DFT results

According to DFT (r2SCAN), KVO₂(SO₄) [P2₁2₁2₁, No. 19] (remark: signs depend on the cell's orientation) has a second-harmonic coefficient (d14) of -0.80 pm/V.

At the r2SCAN+SOC level, n-type conduction in SrLa₃MgAlO₈ [Amm2, No. 38] shows a Seebeck coefficient at 600 K (doping 1e+18 per cm³) of -521 μV/K, a Seebeck coefficient at 600 K (doping 1e+19 per cm³) of -324 μV/K, a Seebeck coefficient at 600 K (doping 1e+20 per cm³) of -145 μV/K and a Seebeck coefficient at 600 K (doping 1e+21 per cm³) of -38 μV/K.

At the HSE06+SOC level, n-type conduction in CaGa₂P₂ [P6₃/mmc, No. 194] shows a Seebeck coefficient at 600 K (doping 1e+18 per cm³) of -635 μV/K, a Seebeck coefficient at 600 K (doping 1e+19 per cm³) of -439 μV/K, a Seebeck coefficient at 600 K (doping 1e+20 per cm³) of -245 μV/K and a Seebeck coefficient at 600 K (doping 1e+21 per cm³) of -84 μV/K.

According to hybrid DFT (HSE06), Co₅RhS₈ [F4̄3m, No. 216] has an electronic permittivity of 16.6, a refractive index of 4.07, a birefringence of 0.000, a reflectance below the gap of 0.367 and an electronic polarisability of 42.3 Å³ per formula unit.

According to DFT (r2SCAN), Mn₃Fe₂Si₃ [P6₃/mcm, No. 193] has a rms displacement along one axis at 298 K (Mn) of 0.073 Å, a rms displacement along one axis at 298 K (Fe) of 0.061 Å and a rms displacement along one axis at 298 K (Si) of 0.067 Å.

At the HSE06+SOC level, electrons in Mg2(PO4)Cl [Pna21] shows a Seebeck coefficient at 300 K (doping 1e+18 per cm³) of -383 μV/K, a Seebeck coefficient at 300 K (doping 1e+19 per cm³) of -194 μV/K and a Seebeck coefficient at 300 K (doping 1e+20 per cm³) of -59 μV/K.

At the DFT (r2SCAN) level, Co₂Al₉ [P2₁/c, No. 14] (300 K) (remark: metallic, and in good metals electrons carry most of the heat; the lattice part leaves out scattering by electrons, so may be too high) shows an electronic thermal conductivity by Wiedemann Franz at 300 K of 26 W/(m K), a lattice thermal conductivity of 4.3 W/(m K), an isotopically pure lattice thermal conductivity of 4.3 W/(m K), a lattice thermal conductivity in 100 nm grains of 3.1 W/(m K), a lattice thermal diffusivity of 1.7 mm²/s, an isochoric heat capacity of 2.47 MJ/(m³ K) and a heat capacity weighted anharmonic linewidth percent of frequency of 1.7.

According to HSE06+SOC, holes in Sc₃InS₆ [R3, No. 146] has a Seebeck coefficient at 300 K (doping 1e+18 per cm³) of 480 μV/K, a Seebeck coefficient at 300 K (doping 1e+19 per cm³) of 291 μV/K, a Seebeck coefficient at 300 K (doping 1e+20 per cm³) of 148 μV/K and a Seebeck coefficient at 300 K (doping 1e+21 per cm³) of 73 μV/K.

According to DFT (r2SCAN), K₂LiVO₄ [C2/m, No. 12] has an energy above hull of 0.0 meV/atom, a cohesive energy of 4.86 eV/atom and a density of 2.76 g/cm³.

According to DFT (r2SCAN), Ag₆RuF₁₂ [R3̄, No. 148] has a rms displacement along one axis at 0 K (Ag) of 0.050 Å, a rms displacement along one axis at 0 K (Ru) of 0.041 Å and a rms displacement along one axis at 0 K (F) of 0.077 Å.

At the r2SCAN+U level, Na2NiO2 [Cmc21] (at 300 K) shows a lattice thermal conductivity (a) of 22 W/(m K), a lattice thermal conductivity (b) of 4.4 W/(m K) and a lattice thermal conductivity (c) of 3.5 W/(m K).

At the r2SCAN+rVV10 level, SiSeS [Ima2, No. 46] shows a nearest neighbours (Si–S) of 2.14 Å and a nearest neighbours (Si–Se) of 2.27 Å.

At the DFT (r2SCAN) level, Cu2Cr3HfS8 [Pmna] (at 300 K) (remark: metallic, and in good metals electrons carry most of the heat; the lattice part leaves out scattering by electrons, so may be too high) shows a lattice thermal conductivity (a) of 8.2 W/(m K), a lattice thermal conductivity (b) of 7.1 W/(m K) and a lattice thermal conductivity (c) of 8.1 W/(m K).

At the r2SCAN+U level, SrMn(PO₄)₂ [P3̄, No. 147] shows a vibrational free energy (50 K) of 90 meV/atom, a vibrational free energy (100 K) of 88 meV/atom, a vibrational free energy (200 K) of 80 meV/atom, a vibrational free energy (298 K) of 66 meV/atom, a vibrational free energy (600 K) of -9 meV/atom and a vibrational free energy (1000 K) of -160 meV/atom.

According to DFT (r2SCAN), BaAg₂ZrS₄ [I222, No. 23] (remark: signs depend on the cell's orientation) has a second-harmonic coefficient (d14) of -22.8 pm/V.

At the r2SCAN+SOC level, holes in Ga₃AsTeSe₂ [Cm, No. 8] (remark: The undoped crystal's own electrons and holes change the coefficient by 10 μV/K or more up to 10¹⁸ per cm³ at 600 K and up to 10¹⁹ at 900 K, and the second set's often at heavier doping and lower temperature too. Those values, of which some even have their sign reversed, hang on the gap, and on giving electrons and holes the same relaxation time. r2SCAN usually makes a gap too narrow. HSE06 gives these bands a gap of 0.85 eV) shows a Seebeck coefficient at 600 K (doping 1e+18 per cm³) of 368 μV/K, a Seebeck coefficient at 600 K (doping 1e+19 per cm³) of 364 μV/K, a Seebeck coefficient at 600 K (doping 1e+20 per cm³) of 185 μV/K and a Seebeck coefficient at 600 K (doping 1e+21 per cm³) of 51 μV/K.